Simulation summary

compound & symmetry & functional & result \\
\hline
Ba6NiCu & P-31c & r²SCAN & saturation magnetization 0.013 T; spin polarization at EF 1 % \\
CsLiMnCl6 & P312 & r2SCAN+U+rVV10 & saturation magnetization 0.13 T \\
Mn5Ru6Ge & Cmmm, #65 & r²SCAN & saturation magnetization 1.11 T; spin polarization at EF 65 % \\
MnRu3Al2 & Cmmm, #65 & r²SCAN & saturation magnetization 0.36 T; spin polarization at EF 21 % \\